First-principles data

| formula | space group | system | functional | remark | Voronoi atomic spin population ρ [electrons] |
|---|---|---|---|---|---|
| HfO2 | Pca21 | vacancy of O, charge -1, spin 1/2, on the O site with 4 Hf at a mean 2.18 Å, about C1 symmetry, nucleus: Hf with 6 O at 2.08 to 2.40 Å, with the most spin | r²SCAN on HSE06 geometries | the electron may be partly the host's own | 0.223 |
| Si (silicon) | - | As interstitial, charge 0, spin 1/2, about Cs symmetry, nucleus: Si with 4 Si at 2.36 Å, 5.29 Å from the atom with the most spin, mean of 2 alike | PBEsol on HSE06 geometries | - | 0.009 |